Computed values

1. tetragonal (P42/nmc) HfO2 with Y on 3.12% of the cation sites and P on 3.12% of the cation sites, stress-free, one quasi-random Hf30YPO64 cell: r2SCAN+rVV10 effective coordination number of Y 7.8, mean bond length of Y 2.310 Å, effective coordination number of Hf 6.5, mean bond length of Hf 2.127 Å, effective coordination number of P 4.0, mean bond length of P 1.561 Å